First-principles data

## Cr4Sn (I4/m)
HSE06 hybrid DFT results
bulk modulus B: 230 GPa

## Sr8AuN4 (R-3m)
MACE-MPA-0 (machine-learned potential) results
bulk modulus B: 33 GPa